First-principles data

compound & symmetry & system & theory & remark & result \\
\hline
amorphous SiO$_{2}$ with 4.1 OH/nm² & - & reaction [C5H9O2]* + Hf(NMe2)4 → NMe2* + [C5H9O2]Hf(NMe2)3 (Hf(NMe2)4 = tetrakis(dimethylamido)hafnium) at a full inhibitor layer of pivalic acid (bound by tBuCOOH + OH* → C5H9O2* + H2O; 2.8 per nm²), 1.45 nm² periodic slab, gas held at 10 Pa & transition-state theory on r2SCAN+rVV10 & not checked against measurements; an unconfirmed saddle; one patch of a glass that a learned potential made; the slab has a lower form; with estimated vibrations & log10 of the site-normalised net rate (s⁻¹) at 150 °C, parallel reactions not considered -19.4; log10 of the site-normalised net rate (s⁻¹) at 250 °C, parallel reactions not considered -17.1; log10 of the site-normalised net rate (s⁻¹) at 350 °C, parallel reactions not considered -15.5 \\
amorphous Al2O3 with 7.2 OH per nm² & - & reaction O-H* + MoO2Cl2 → O-MoO2Cl* + HCl at a full inhibitor layer of acetic acid (bound by AcOH + OH* → C2H3O2* + H2O; 5.4 per nm²), less one molecule per cell,, 1.11 nm² cell & r2SCAN+rVV10 & one patch of a glass that a learned potential made; the reference layer relaxed to a lower form; the slab has a lower form & length of the reacting H–Cl bond in the transition-state structure 1.48 Å; length of the reacting Mo–O bond in the transition-state structure 2.05 Å; length of the reacting O–H bond in the transition-state structure 1.35 Å; length of the reacting Mo–Cl bond in the transition-state structure 2.81 Å \\
the reaction Al(N(CH3)2)I2* → AlI2* + N(CH3)2* on Al-terminated θ-CuAl2(001) & - & - & rev-vdW-DF2 & this method puts whole depositions too far uphill & reaction energy with each species adsorbed separately 0.29 eV \\
H-terminated Si(111) with one H per top-layer Si atom & - & etch step (*Si)SiBr3 + HF(g) + H2O(g) → *SiH + H2O(g) + SiBr3F(g) (HF breaking the last Si-Si back bond, with H2O as the proton's relay), surface area of 1.15 nm² per cell & rev-vdW-DF2//r2SCAN+rVV10 & r2SCAN+rVV10 missed its lab check on barriers; a higher saddle may lie on the way; the saddle covers only a later part of the step; the saddle covers only part of the step & barrier for the reverse step, starting from the adsorbed products 2.37 eV \\
gaseous IrHCl3⁻ & - & singlet, anion of: trichlorohydridoiridium & ωB97X-D3(BJ) & - & zero-point energy E$_{ZP}$ 0.303 eV; lowest normal-mode frequency (harmonic) 83 cm⁻¹; highest harmonic vibrational frequency 2496 cm⁻¹ \\
surface-bound CHC on the Ni-terminated (100) plane of delta-phase Ni$_{2}$Si (unit-cell axes b < a < c) & - & in-plane cell area 1.05 nm² & rev-vdW-DF2 & the surface itself rearranges & work function Φ at 8.6 nm⁻² 3.73 eV; mean net charge per adsorbate from Bader analysis, coverage 8.6 per nm² -1.08 e \\
the Ni adatom on Si-terminated MnP-type NiSi(101) & - & top atoms shifted to the lowest form found in the cut's own cell & DFT-r2SCAN & not checked against measurements; may depend on the cell's size; this form of the face wouldn't be stable in equilibrium & Vineyard hopping prefactor ν, [010] direction 3.2 THz; modulus of the imaginary normal-mode frequency at the saddle-point configuration, jump along [010] 0.9 THz \\
MoOCl$_{2}$ adsorbate on Mo(321) & - & - & rev-vdW-DF2 & this method missed its lab check on binding energies; some starts fell apart, so it may be short-lived & harmonic ΔG$_{ads}$ at 200 °C, 10 Pa -4.82 eV; harmonic ΔG$_{ads}$ at 300 °C, 10 Pa -4.51 eV; harmonic ΔG$_{ads}$ at 400 °C, 10 Pa -4.21 eV \\
gas-phase electron-impact dissociative ionization e + ZrCl$_{3}$I → ZrCl$_{3}$⁺ + I + 2e & - & - & r2SCAN-D4//ωB97X-D3(BJ) & not checked against measurements & E$_{th}$ (thermochemical, 0 K) 11.21 eV \\
clean TiN(100) & - & reaction IMe → C5H7N2* + H* (by C-H scission, with the H going to the surface's N; IMe = 1,3-dimethylimidazol-2-ylidene), 1.16 nm² periodic slab, gas held at 10 Pa & transition-state theory on optB88-vdW//r2SCAN+rVV10 & r2SCAN+rVV10 missed its lab check on sticking probabilities; the product can fall back, so it assumes a further step that takes 1 s; with estimated vibrations & log10 of the site-normalised net rate (s⁻¹) at 150 °C, parallel reactions not considered -10.9; log10 of the site-normalised net rate (s⁻¹) at 250 °C, parallel reactions not considered -9.4; log10 of the site-normalised net rate (s⁻¹) at 350 °C, parallel reactions not considered -9.9; log10 of the site-normalised net rate (s⁻¹) at 450 °C, parallel reactions not considered -10.6 \\
a-InGaZnO (In:Ga:Zn = 4:2:3) & - & O atom (bonded to 2 In and 1 Zn; 2.53 Å from the defect) at an O vacancy (charge 0; the missing O was bonded to 1 In and 2 Ga; nearest metals Ga at 1.5 Å, In at 1.7 Å, Ga at 2.9 Å, In at 3.0 Å and Zn at 3.2 Å) & DFT-r2SCAN & not checked against measurements; a learned potential made the glass; with the core hole its sign may differ & initial-state contribution to the O 1s binding energy shift from the average over O atoms in the defect-free film -0.29 eV; O 1s BE shift (initial state only, same atom, defective minus pristine) 0.13 eV \\
hexagonal La2O3 & P-3m1 & Ti on La's site, with the pure elements as reservoirs & rev-vdW-DF2 with HSE06 band edges & not checked against measurements & formation energy with the Fermi level at midgap 0.90 eV; q minimizing the formation energy E$_{f}$(q) at E$_{F}$ = E$_{g}$/2 above the VBM 1 e \\
EtSH adsorbed on amorphous InGaZnO4 with 6.9 OH per nm² & - & intact molecule, surface coverage 0.86 nm^-2 & r2SCAN+rVV10 & one small patch, and a learned potential made the glass; the surface is metastable, as it has a lower form & q$_{ads}$ (Bader, net) 0.08 e; vacuum level shift upon adsorption -0.51 eV \\
interstitial-type O defect near the boundary of non-crystalline Al$_{2}$O$_{3}$ on non-crystalline InGa$_{3}$Zn$_{2}$O$_{8}$ & - & 1.2 Å into the amorphous Al2O3 from interface 2, bonded to 1 Ga + 1 O + 1 Zn at charge +2, bonded to 2 Al + 1 Zn at charge -2 & TASK & one site in one model; includes a wider rearrangement of the stack; not converged with the cell's size; the same calculation in HSE06 missed its lab check & (0/-2) charge transition level above the a-InGa$_{3}$Zn$_{2}$O$_{8}$ VBM 1.26 eV \\
gaseous Ge(OH)3 & - & - & PBE0-D3(BJ) & - & dipole moment 1.75 D; highest occupied molecular orbital eigenvalue, ε$_{HOMO}$ -6.62 eV; theoretical ΔE$_{HOMO}$-LUMO 3.34 eV; zero-point correction 104.8 kJ mol⁻¹; S°(298 K) 341 J/(mol K); harmonic vibrational frequency of the most intense IR band 689 cm⁻¹ \\
surface-bound AlClF on aluminum-terminated Al$_{3}$Ta(110) & - & - & r2SCAN+rVV10//rev-vdW-DF2 & the same calculation in rev-vdW-DF2 missed its lab check & formation energy relative to Al(s), HCl(g), HF(g) and H$_{2}$(g) -3.64 eV \\
Mo substituting for Sc at the Σ5 (310)[001] symmetric tilt grain boundary in L1_2-Al$_{3}$Sc & - & solute coverage of one atom per 1.06 nm² & RPBE & not checked against measurements & ΔE$_{seg}$ for the lowest-energy segregation site, bulk Al$_{3}$Sc substitutional reference (negative = attractive) -0.67 eV \\
gaseous AlEt2 & - & name: diethylaluminium & r2SCAN-D4//ωB97X-D3(BJ) & - & adiabatic ionisation potential (AIP) 6.15 eV \\
AlN(10$\bar{1}$0) surface without adsorbates & - & neutral In atom on Al's site, A = 1.23 nm² per surface cell & r2SCAN+rVV10 & - & Bader charge of the In atom (in the top atomic layer) 1.47 e; Bader charge of the In atom (in the second atomic layer) 1.56 e; Bader charge of the In atom (in the third atomic layer) 1.53 e; Bader charge of the In atom (in the fourth atomic layer) 1.56 e; Bader charge of the In atom (in the sixth atomic layer) 1.56 e \\
monoclinic HfO2 & P21/c & P on O's site, charge +2, spin 1/2, on the O site with 3 Hf at a mean 2.08 Å, about C1 symmetry, nucleus: Hf with 6 O at 2.04 to 2.20 Å and 1 P at 2.50 Å, 2.5 Å from the atom with the most spin & r2SCAN on HSE06 geometries & this charge is never the stable one; the isotropic part lacks core polarization & ¹⁷⁷Hf Fermi contact hyperfine interaction 5.82 MHz; ¹⁷⁷Hf dipolar HFC A$_{dip}$ (A∥ = A$_{iso}$ + 2A_dip) 4.55 MHz \\
amorphous In-Zn oxide (In:Zn = 5:1) & - & O atom (of a hydroxyl; neighbours Zn at 2.06 Å (which has 4 O), In at 2.23 Å (6 O), In at 2.28 Å (5 O); H at 0.982 Å; 0.98 Å from the defect) at interstitial H (charge +1; as a hydroxyl; nearest metals In at 2.4 Å, Zn at 2.5 Å, In at 2.6 Å, Zn at 2.9 Å and In at 3.2 Å) & DFT-r2SCAN & such values missed their lab check; a learned potential made the glass & electric quadrupole coupling constant C_Q of the O-17 nucleus -4.91 MHz; asymmetry parameter η of the electric field gradient tensor 0.83 \\
fluorinated In$_{2}$O$_{3}$(111) surface of the bixbyite phase at a F coverage of 3.4 nm⁻² & - & reaction In* + 3 F* + SiBr4(g) → In vacancy + InF2Br(g) + SiFBr3(g) at a top In atom (originally bonded to 3 O and 3 F), surface area of 1.78 nm² per cell & r2SCAN+rVV10 & this method missed its lab check on which materials etch & ΔE$_{overall}$ per atom removed 5.21 eV \\
ruthenium metal & P6$_{3}$/mmc, hexagonal & random substitution of ruthenium by phosphorus, concentration of 3.1 per 100 host sites & DFT-PBEsol & - & root-mean-square displacement of atoms from their ideal lattice positions 0.04 Å; largest principal strain against the perfect crystal at equal volume (in any cell, uncertain by up to 2 points) 0.2 % \\
a-InGaZnO (In:Ga:Zn = 4:1:1) & - & Ga atom (bonded to 4 O; 3.29 Å from the defect) at interstitial H (charge -1; as H on metal; nearest metals In at 1.8 Å, In at 1.9 Å, Zn at 3.1 Å, In at 3.3 Å and Ga at 3.3 Å) & DFT-r2SCAN & such values missed their lab check; a learned potential made the glass; usually not the lowest form at this charge & ⁷¹Ga quadrupolar coupling constant C_Q -11.1 MHz; asymmetry parameter η of the electric field gradient tensor 0.41 \\